With r²SCAN, we obtain for HoScO2Se (P21/m) an avg. Bader charge (Ho) of 2.10 e, an avg. Bader charge (Sc) of 2.03 e, an avg. Bader charge (O) of -1.38 e and an avg. Bader charge (Se) of -1.37 e. With r2SCAN+U, we obtain for Pa2Ni3O8 (C2/m) a mh* (7° from c*) of 6.1 m₀ and a mh* (7° from a) of 34 m₀.